Calculated properties

transition-state theory on r2SCAN+rVV10 (no better than guessing on published processes) predicts that the initial uptake of HfCl4 after the inhibitor acetic acid (100 Pa; a layer with a one-molecule gap in each cell wherever it stays, which leaves SiOCH with none) on bare Cu(111) versus methylated amorphous SiO2 (a model of SiOCH), with 2.8 Si-CH3 and 1.4 OH per nm² (P_prec = 10 Pa) (remark: this method missed its lab check on sticking probabilities; first steps on ideal surfaces, not a film's selectivity; one patch of a glass that a learned potential made; the slab may have a lower form; this approach missed its lab check on selectivity; uptake on Cu(111) is rough) has a base-10 logarithm of the uptake rate on Cu(111) relative to SiOCH at 150 °C of 0.7, a base-10 logarithm of the uptake rate on Cu(111) relative to SiOCH at 250 °C of 1.4 and a base-10 logarithm of the uptake rate on Cu(111) relative to SiOCH at 350 °C of 1.8.